DFT results

NiCu2Al [I-4m2], (100) surface, 9.1 Å film by MACE-MPA-0 (machine-learned potential) => specific surface energy 1.67 J m⁻²
Ni4Ru [No. 87], (110) facet, d_slab = 11.9 Å by DFT-r2SCAN => specific surface energy 2.72 J m⁻²
iron monoboride [No. 63], (100) facet, d_slab = 7.1 Å by PET-OMat-S (machine-learned potential) => specific surface energy 3.15 J m⁻²
C4TaZr4 [No. 87], (100) facet, d_slab = 14.5 Å by HISS (remark: doubtful: it includes the strain energy of another functional's geometry) => specific surface energy 2.53 J m⁻²
Ag3Al5 [No. 123], (110) facet, d_slab = 4.0 Å by DFT-PBEsol => specific surface energy 1.16 J m⁻²
Ca3Ge4Ir2 [No. 12], (010) facet, d_slab = 6.4 Å by DFT-HSE06 (remark: doubtful: it includes the strain energy of another functional's geometry) => specific surface energy 1.07 J m⁻²
Cu2Y3 [No. 65], (100) facet, d_slab = 8.9 Å by DFT-r2SCAN => specific surface energy 1.20 J m⁻²
Fe5GaAl4 [P4/mmm], (110) surface, 8.1 Å film by DFT-HSE06 (remark: doubtful: it includes the strain energy of another functional's geometry) => specific surface energy 0.55 J m⁻²
HfS4Sr2 [No. 55], (100) facet, d_slab = 18.2 Å by PET-MAD-S 1.6 (machine-learned potential) => specific surface energy 0.97 J m⁻²
ordered InP0.75As0.25 [No. 156], (11-20) facet, d_slab = 6.3 Å by SOGGA (remark: doubtful: it includes the strain energy of another functional's geometry) => specific surface energy 0.62 J m⁻²
Br4I2K2Ti [No. 12], (001) facet, d_slab = 18.7 Å by TPSS (remark: doubtful: it includes the strain energy of another functional's geometry) => specific surface energy 0.03 J m⁻²
RuTa4 [No. 87], (110) facet, d_slab = 10.2 Å by rev-vdW-DF2 (remark: doubtful: it includes the strain energy of another functional's geometry) => specific surface energy 3.41 J m⁻²